Calculated properties

Formula; Space group; Case; Theory; Remark; Result
a CuInP2S6-type monolayer of CuScP2Se6; -; in a form with no polar shift, on the polar form's lattice; HSE06 on r2SCAN+rVV10 geometries; not checked against measurements; energy relative to the polar form 55.49 meV per 10-atom cell
rhombohedral lanthanum aluminate; -; O vacancy adjacent to substitutional Mg on the Al site, charge state +1; r²SCAN; -; "Bader charge of O (mean over 2 atoms 3.3 Å from the defect's centre) -1.57 e; Bader charge of O (one atom 3.4 Å from the defect's centre) -1.57 e; Bader charge of La (one atom 3.8 Å from the defect's centre) 2.15 e; Bader charge of La (one atom 3.9 Å from the defect's centre) 2.15 e; Bader charge of O (one atom 4.8 Å from the defect's centre) -1.58 e"
antipolar Pbca phase of Hf0.5Zr0.5O2 with Ho substituted on 6.25% of the cation sites and 1.56% of the O sites vacant for charge compensation; -; stress-free, Hf15Zr15Ho2O63 SQS supercell, one configuration; r2SCAN+rVV10; -; volume per cation site 33.63 Å³
diamond-cubic germanium; Fd-3m; Co on a lattice site, at the measured lattice, charge -2, spin 3/2, about Td symmetry, nucleus: Ge with 1 Co at 2.35 Å and 3 Ge at 2.45 Å, 2.35 Å from the atom with the most spin, mean of 4 alike; r2SCAN on HSE06 geometries; -; net spin on the atom (in its Voronoi cell) 0.043 electrons
H interstitial in 1:2:4 (Al:Sn:Zn) amorphous Al-Sn-Zn oxide; -; averaged over sites; r²SCAN; "a learned potential made the glass; not checked against measurements"; lowest single-hop barrier (charge +1, the proton moves to another O) 0.61 eV
clean (0001) surface of ruthenium; -; "band of the Si-C stretch of CH3 bonded to Si (mixed with the rock of CH3 bonded to Si; the higher in wavenumber of 2 such; one mode per cell) at the reacting site after the step SiMe3* → SiMe2* + Me* (earlier: SiMe3(NMe2) dissociates at its bond to NMe2), simulation cell of 1.0 nm²"; GGA-PBEsol; "not checked against measurements; the product may have lower forms"; infrared intensity (per cell, field normal to the surface) 0.1 km/mol
Pd2Si (palladium silicide); P-62m; substitutional Zn on the Si site, most stable of the symmetry-inequivalent sites, chemical-potential limits from the pure elements or the onset of spontaneous vacancies, other compounds neglected; r²SCAN; not checked against measurements; "solution energy (Pd-rich, Zn from bulk Zn) -1.63 eV; solution energy (Si-rich, Zn from bulk Zn) 0.45 eV"
surface reaction CH3OH(ads) + F(ads) → CH3O(ads) + HF(ads) on Ir(211) bearing 12.8 preadsorbed F per nm²; -; A = 1.09 nm²; harmonic transition-state theory on RPBE//rev-vdW-DF2; the layer rearranges into a higher form than its reference, and a lower one may exist; "log10 of the forward rate constant in s⁻¹ (200 °C, per site at unit coverages) -3.1; log10 of the forward rate constant in s⁻¹ (300 °C, per site at unit coverages) -0.3; log10 of the forward rate constant in s⁻¹ (400 °C, per site at unit coverages) 1.7"
the reaction OH* → H* + O* on Al/Cu-terminated η2-CuAl(001) (axes b < c < a); -; -; harmonic transition-state theory on RPBE//rev-vdW-DF2; -; "log10 of the forward rate constant in s⁻¹ (200 °C) 3.6; log10 of the forward rate constant in s⁻¹ (300 °C) 5.2; log10 of the forward rate constant in s⁻¹ (400 °C) 6.4; log10 of the backward rate constant in s⁻¹ (300 °C, per site at unit coverages) 4.5"
monoclinic P21/c Hf0.5Zr0.5O2 with 3.12% cation-site Sr doping and 1.56% of O sites vacant for charge compensation; -; Zr16Hf15SrO63 SQS supercell, one configuration, matched to the polar phase's (001) plane at -3% biaxial strain, own lowest-energy orientation; r²SCAN; not checked against measurements; energy relative to the polar Pca21 film -31.2 meV per formula unit
bare wurtzite ZnO(10-10); -; "Si atom (in C3H9Si; bonded to 3 C, and to O of the surface) of reacted SiMe3Cl (split into C3H9Si (on O) and Cl (on Zn)), coverage 0.75 per nm²"; PBEsol ΔSCF on r2SCAN+rVV10 geometries; "its lab check passed, but had no case like this; other products may be lower"; core-level Si 2p3/2 binding energy (from the vacuum level of the adsorbate-free surface, calibrated to one measured line) 106.03 eV
bare β-Ga2O3(010); -; "surface O atom (bonded to H and 2 Ga; 0.1 Å below the adsorbate-free surface's top heavy atom) beside reacted H2S (split into SH (on Ga) and H (on O)), coverage 0.73 per nm²"; PBEsol ΔSCF on r2SCAN+rVV10 geometries; "its lab check passed, but had no case like this; the surface is metastable, as it has a lower form; other products may be lower"; "core-level O 1s binding energy (from the vacuum level of the adsorbate-free surface, calibrated to one measured line) 538.46 eV; core-level O 1s binding-energy shift (relative to the substrate's own line) 2.04 eV"